Calculations on bcc W Σ5 (001) twist grain boundary containing C (areal solute density 1/1.00 nm⁻²) with GGA-PBEsol (remark: the same calculation in r2SCAN missed its lab check) yield a segregation energy at the most stable site, relative to an interstitial site in bulk W (negative = favorable segregation) of -3.70 eV.